Computed values

Ce3TiSb5 (P63/mcm) by r2SCAN+rVV10 => shortest Ti–Sb bond length 2.84 angstrom, minimum Sb–Sb interatomic distance 3.11 angstrom, shortest Ce–Sb bond length 3.18 angstrom
tetragonal scandium nickel gallium nitride (ScNiGaN) (P4/nmm, No. 129) by DFT (r2SCAN) => 4p orbital population per Ga atom (occupied states) 2.0, normalized first moment of the occupied Ga 4p projected density of states about E_F -3.79 eV, 2p orbital population per N atom (occupied states) 4.2, normalized first moment of the occupied N 2p projected density of states about E_F -4.61 eV
Ti4IrS8 (C2/m) by DFT (r2SCAN) => stiffness coefficient c46 -7.3 GPa
triclinic W2O13P3 (P-1, No. 2) by hybrid DFT (HSE06) => calculated energy band gap 1.0 eV
monoclinic YMg9Ag3 intermetallic (C2/m, No. 12) by DFT (r2SCAN) => stiffness coefficient c11 99.5 GPa, stiffness coefficient c12 30.5 GPa, stiffness coefficient c13 32.2 GPa, stiffness coefficient c22 81.4 GPa, stiffness coefficient c23 43.5 GPa, stiffness coefficient c33 84.3 GPa
monoclinic CuMnSe2O8 (C2/m, No. 12) by r2SCAN+U shifted to the HSE06 gap => absorption threshold for vertical transitions at α = 1 μm⁻¹ 3.67 eV, calculated energy difference ΔE (absorption onset minus band gap) 0.60 eV, absorption threshold for vertical transitions at α = 10 μm⁻¹ 3.76 eV, direct absorption coefficient at 589 nm 0.00 per μm, limiting efficiency of a 0.5-micrometre-thick solar cell based on the direct absorption spectrum 1.0 %
AgNiTe2 (R-3m) by DFT (r2SCAN) => electric field gradient V_zz at Te 1.22 ×10²¹ V/m², Te quadrupolar asymmetry parameter η_Q 0.00
rhombohedral yttrium carbide (Y3C2) (R-3c, No. 167) by DFT (r2SCAN) => reflectance at 450 nm 34 %, reflectance at 550 nm 39 %, reflectance at 633 nm 39 %, reflectance at 650 nm 39 %
monoclinic yttrium tungsten nitride (YWN3) (P2_1/m, No. 11) by r2SCAN shifted to the HSE06 gap => static refractive index n(0) 2.55, ε_∞ 6.53, n at 589 nm 2.74, zero-frequency electronic birefringence Δn(0) 0.110, birefringence (λ = 589 nm) 0.190, absorption threshold for vertical transitions at α = 1 μm⁻¹ 2.64 eV
tetragonal MgNiCu4Zn2 intermetallic (P4/mmm, No. 123) by DFT (r2SCAN) => unscreened free-carrier plasma energy ħω_p 7.12 eV, smallest eigenvalue of the unscreened plasma frequency tensor 6.70 eV, lowest-energy plasmon 11.93 eV, localized surface plasmon resonance quality factor −ε_1/ε_2 at 633 nm 0.86, solar energy absorption of an opaque layer 26 %, VLT (10 nm film) 30 %
monoclinic Mg2CuSn intermetallic (P2_1/m, No. 11) by DFT (r2SCAN) => atomic volume 20 Å3/atom
Pd4SbP (Cmc21) by DFT (r2SCAN) => interband part of Im ε(ω) at a photon energy of 0.5 eV 62, interband part of Im ε(ω) at a photon energy of 0.75 eV 42, interband part of Im ε(ω) at a photon energy of 1 eV 35, interband part of Im ε(ω) at a photon energy of 1.25 eV 34, interband part of Im ε(ω) at a photon energy of 1.5 eV 27, interband part of Im ε(ω) at a photon energy of 2 eV 21
SrMgCu (Immm) by DFT (r2SCAN) => 3d orbital population per Cu atom (occupied states) 9.9, normalized first moment of the occupied Cu 3d projected density of states about E_F -2.91 eV
monoclinic HgGe2Br4 (Cm, No. 8) by r2SCAN+rVV10 => 5d orbital population per Hg atom (occupied states) 9.9, VBM-referenced center of mass of the occupied Hg 5d partial DOS -5.96 eV, 4s orbital population per Ge atom (occupied states) 1.9, VBM-referenced center of mass of the occupied Ge 4s partial DOS -6.88 eV, 4p orbital population per Ge atom (occupied states) 1.9, 4p orbital population per Br atom (occupied states) 5.3
monoclinic francium scandium oxide (Fr3ScO3) (C2/m, No. 12) by r2SCAN+rVV10 => calculated energy band gap 2.8 eV
tetragonal Y2Au3ZnAl4 intermetallic (P-4m2, No. 115) by DFT (r2SCAN) => atomic volume 19 Å3/atom
cubic Pd7Ag intermetallic (Fm-3m, No. 225) by DFT (r2SCAN) => plasma frequency 6.17 eV, rms Fermi velocity ⟨v_F²⟩^(1/2) 4.39 ×10⁵ m/s, product of resistivity and mean free path 7.11 ×10⁻¹⁶ Ω m², current spin polarization -3 %
monoclinic sodium scandium uranium selenide (Na3Sc2USe6) (C2/m, No. 12) by DFT (r2SCAN) => Sc magnetic moment 0.06 μ_B, U magnetic moment 2.61 μ_B
orthorhombic V2Ir3Pt intermetallic (Cmmm, No. 65) by DFT (r2SCAN) => total magnetic moment per atom 0.2 Bohr magnetons per atom
monoclinic La6Ge2SiTe3 (C2/m, No. 12) by r2SCAN+rVV10 => real part of the relative permittivity at 633 nm 6.1, ε_2 at 633 nm 6.9
orthorhombic Sr3P2O8 (Cmce, No. 64) by DFT (r2SCAN) => electron density-of-states effective mass 0.50 m0, CB effective density of states at room temperature 9e+18 cm^-3, CB1–CB2 separation 0.57 eV, hole mass 21 m0, hole density-of-states effective mass 15 m0, N_v at room temperature 1.4e+21 cm^-3
trigonal thallium actinium iodide (TlAcI) (P-3m1, No. 164) by hybrid DFT (HSE06) => calculated smallest direct band-gap energy E_g,dir 0.73 eV, bandgap calculated with spin–orbit coupling (SOC) 0.45 eV, calculated smallest same-k valence-to-conduction gap with SOC 0.54 eV
tetragonal yttrium magnesium iridium germanide (Y2MgIr3Ge4) (P-4m2, No. 115) by DFT (r2SCAN) => plasma frequency 4.24 eV, rms Fermi velocity ⟨v_F²⟩^(1/2) 5.35 ×10⁵ m/s, product of resistivity and mean free path 15.3 ×10⁻¹⁶ Ω m², plasma frequency along the direction where it is lowest 2.49 eV, maximum Drude plasma frequency 4.89 eV, resistivity–mean free path product along the best axis 11.7 ×10⁻¹⁶ Ω m²
tetragonal ScMg6Zr intermetallic (P4/mmm, No. 123) by DFT (r2SCAN) => magnitude of the Zr quadrupole coupling constant 7.67 MHz, highest pure quadrupole resonance frequency of zirconium 2.30 MHz